Simulation summary

HSE06 predicts that Al10InZn (C2/m) (remark: doubtful: it includes the strain energy of another functional's geometry) has a formation energy referenced to the Cmmm phases of ZnAl5 and InAl5 of 8.825 meV atom⁻¹.